DFT results

| Crystal | Space group | Case | Theory | Remark | Result |
|---|---|---|---|---|---|
| Sn3S4Se2 | P3m1, #156 | Sb-for-Se substitution (SbSe) (site 1 of 2), 1 in 14 | SCAN0 | doubtful | theoretical largest spacing between adjacent energy levels near the Fermi level 1.305 eV; theoretical HOMO-LUMO gap 1.305 eV |
| Al4NP3 | R3m, #160 | (11-20) facet, 3.7 Å film | HISS | - | electron affinity χ 3.3 eV |
| ZrAgZnSn | Pmmm, #47 | Cd-for-Sn substitution (CdSn), 1 in 8 | r2SCAN+rVV10 | - | substitution energy 0.7 eV |
| Fe3Al2Si3 | P-1, #2 | Cu-for-Al substitution (CuAl) (13-fold site), 1 in 8 | LDA | - | theoretical HOMO-LUMO gap 0.000 eV |
| Y5Bi4Se | I4/m | neutral Y vacancy (next to 5 Bi and 1 Se), 30-atom cell | r2SCAN+SOC | - | electronic density of states near the Fermi level (within about 0.4 eV) 0.200 states/eV per atom |
| Ba2Ga3Al4Ge | P-4m2, #115 | neutral vacancy on the Ga sublattice (VGa) (4-fold site), 40-atom cell | HSE03 | - | electronic density of states near the Fermi level (within about 0.4 eV) 0.256 states/eV per atom |
| MnFeCo2As2 | Pmc21, #26 | - | r2SCAN | - | magnetic moment 1.2 μB/atom |
| MnCo5 | P4/mmm, #123 | (110) facet, 3.4 Å film | HSE06 | doubtful | work function 3.9 eV |
| MnRu5Al4 | P4/mmm, #123 | (110) facet, 8.4 Å film | r2SCAN | - | magnetic moment 0.3 μB/atom |
| V2MoAl | P42/mmc, #131 | Ta-for-Mo substitution (Ta_{Mo}), 1 in 8 | r2SCAN | - | substitution energy 0.4 eV |
| In5GaP5As | P3m1 | - | LDA | - | theoretical HOMO-LUMO gap 0.021 eV |
| Li2CrF6 | P42/mnm, #136 | neutral vacancy on the Cr sublattice (VCr), 36-atom cell | r2SCAN | doubtful: the moment doesn't fit the electron count, so bands are partly filled on this k-mesh | net spin magnetization integrated over the cell 6.143 μ_B; largest atomic spin magnetic moment 1.682 μ_B |